ZrNi2Cu (I4/mmm, no. 139), Zr_{Ni} (q = 0), 32-atom cell, from the pure elements
functional: PBEsol
E_form: 2.0 eV

Ti6CoSb2 (P-62m), neutral Sb-on-Ti antisite (14-fold site), 27-atom cell, from the pure elements
functional: PBEsol
E_form: 0.6 eV

Sn3Ge2Si3 (Pmm2, no. 25), Cu_{i} (q = 0), 32-atom cell, from the pure elements
functional: r2SCAN
E_form: 1.5 eV

Ga5AlSb6 (Pm, no. 6), Al_{Ga} (q = 0) (site 4 of 5), 24-atom cell, from the pure elements
functional: HSE06
remark: doubtful: it includes the strain energy of another functional's geometry
E_form: -0.1 eV